Simulation summary

- CuGeSi3Zr2 (Cmcm): DFT (r2SCAN) quadrupole coupling size (Ge) 54.7 MHz, highest NQR line (Ge) 9.10 MHz
- C15H11BrN2O (P-1): r2SCAN+rVV10 quadrupole coupling size (Br) 569 MHz, highest NQR line (Br) 285 MHz
- Li2Se4SrTh (P2/m): r2SCAN+rVV10 quadrupole coupling size (Th) 1153 MHz, highest NQR line (Th) 319 MHz
- Ba3GeO (Imma): r2SCAN+rVV10 quadrupole coupling size (O) 0.450 MHz, highest NQR line (O) 0.130 MHz
- NiPV (P-62m): DFT (r2SCAN) quadrupole coupling size (Ni) 5.07 MHz, highest NQR line (Ni) 2.62 MHz
- Fr4MnSb2Cl12 (R-3m): r2SCAN+U+rVV10 quadrupole coupling size (Sb) 116 MHz, highest NQR line (Sb) 34.7 MHz
- Ni4InSb (Cmcm): DFT (r2SCAN) quadrupole coupling size (Sb) 82.5 MHz, highest NQR line (Sb) 23.3 MHz
- C10H14N2O6S2 (P21/c): r2SCAN+rVV10 quadrupole coupling size (S) 1.78 MHz, highest NQR line (S) 0.965 MHz
- Ti2Ni2Pt2ZnAl (P-4m2): DFT (r2SCAN) quadrupole coupling size (Zn) 0.161 MHz, highest NQR line (Zn) 0.048 MHz, field gradient Vzz (Al) -0.03 ×10²¹ V/m²
- AgCaSrZn (Amm2): DFT (r2SCAN) quadrupole coupling size (Zn) 8.53 MHz, highest NQR line (Zn) 2.38 MHz
- Ga2HoNi (Cmcm): DFT (r2SCAN) quadrupole coupling size (Ga) 26.3 MHz, highest NQR line (Ga) 13.2 MHz
- C11H18Cl2N4OZn (P-1): r2SCAN+rVV10 quadrupole coupling size (O) 8.49 MHz, highest NQR line (O) 2.31 MHz
- Br6H2Re (P21/c): r2SCAN+rVV10 quadrupole coupling size (H) 0.032 MHz, highest NQR line (H) 0.024 MHz
- GaZnZr4 (I422): DFT (r2SCAN) quadrupole coupling size (Zn) 12.3 MHz, highest NQR line (Zn) 3.70 MHz, field gradient Vzz (Ga) 7.22 ×10²¹ V/m², field gradient's asymmetry (Ga) 0.00, quadrupole coupling size (Ga) 29.9 MHz, highest NQR line (Ga) 14.9 MHz
- Pt4SbSrZn (R-3): DFT (r2SCAN) quadrupole coupling size (Sb) 429 MHz, highest NQR line (Sb) 129 MHz
- Br3Cl3INb3Se (P3m1): r2SCAN+rVV10 quadrupole coupling size (Br) 131 MHz, highest NQR line (Br) 74.3 MHz, field gradient Vzz (Cl) -5.41 ×10²¹ V/m², field gradient's asymmetry (Cl) 0.21, quadrupole coupling size (Cl) 10.7 MHz, highest NQR line (Cl) 5.38 MHz